First-principles data

Co in place of one Ir atom in the top plane of the stepped Ir(211) surface by rev-vdW-DF2 → height of Co above the clean surface's top atoms -0.09 Å, displacement of Co from the lattice site 0.10 Å, distance from Co to the nearest Ir 2.53 Å, Bader charge of Co 0.36 e, change in the slab's magnetic moment 1.9 μB, largest displacement of a host atom 0.03 Å
Co in place of one Ru atom 2.1 Å below the Ru(0001) surface by rev-vdW-DF2 → height of Co above the clean surface's top atoms -2.07 Å, displacement of Co from the lattice site 0.01 Å, distance from Co to the nearest Ru 2.55 Å, Bader charge of Co 0.12 e, largest displacement of a host atom 0.05 Å